Task: estimate the r2SCAN result for Cu2HgSiTe4 (C2).
Answer: atomic volume 28.1 Å^3/atom

Task: estimate the MACE-MPA-0 (machine-learned potential) result for Li4NbO4 (I4/m) (+0.5% strain applied along the [100] axis).
Answer: atomic volume 11.0 Å^3/atom